## Zr2SnS3Se3 (P3m1)
TASK results
mean electron mass: 0.52 m_e

## FeSc2Si2 (P4/mbm), at the lattice parameters of FeTi2Si2
DFT-PBEsol results
net moment: 0.1 μB/atom

## Ba2Cu2BiSbF2 (P4mm)
DFT-r2SCAN results
remark: doubtful
lattice constant c: 9.162 Å

## iridium monoboride (Cmcm), under biaxial strain of +1.5% in the (010) plane
DFT-r2SCAN results
longest distance from B to its first shell of neighbours: 2.360 Å
strain normal to the (010) plane: -1.203 %